DFT results

| formula | system | method | remark | ¹⁷O principal hyperfine coupling constant (smallest in magnitude) [MHz] | ¹⁷O A-tensor eigenvalue of intermediate magnitude [MHz] | ¹⁷O principal hyperfine coupling constant (largest in magnitude) [MHz] | core-polarization contribution to the ¹⁷O isotropic hyperfine coupling constant [MHz] |
|---|---|---|---|---|---|---|---|
| ferroelectric orthorhombic hafnium oxide | complex of yttrium replacing hafnium and tantalum replacing hafnium, charge -1, spin 1/2, about C1 symmetry, nucleus: O with 3 Hf at 2.13 to 2.25 Å and 1 Ta at 2.14 Å, 2.14 Å from the atom with the most spin | HSE06 | the electron may be partly the host's own | 4.33 | 5.34 | -5.72 | 1.37 |